Task: estimate the r²SCAN+rVV10 result for hexagonal titanium diboride (0001) on a rhombohedral diyttrium carbide (0001) substrate.
Answer: work per unit area to separate the interface into two free surfaces 4.49 J/m^2, smallest cross-interface atomic separation 2.59 angstrom and work function of TiB₂ minus that of Y₂C 2.13 eV

Q: What does r²SCAN+rVV10 give for F-43m ZnS(100) on Cmce Bi2TeO6(010)?
A: The work per unit area to separate the interface into two free surfaces is 1.64 J/m^2, the smallest cross-interface atomic separation is 2.00 angstrom and the interface dipole (ID) is 1.57 eV.